Calculated properties

1. dried amorphous SiO₂ substrate with exposed, strained silicon sites and 1.4 × 10¹⁴ free OH groups per cm², In atom (in C2H6In; bonded to 2 C, and to O of the surface) of reacted InMe3 (split into C2H6In (on O) and CH3 (on Si)), coverage 0.69 per nm²: r²SCAN ΔSCF on r²SCAN+rVV10 geometries (remark: its lab check passed, but had no case like this; one small patch, and a learned potential made the glass; the surface is metastable, as it has a lower form; its calibration, in a metal, may not carry over; other products may be lower) core-level In 3d5/2 binding energy (from the vacuum level of the adsorbate-free surface, calibrated to one measured line) 451.07 eV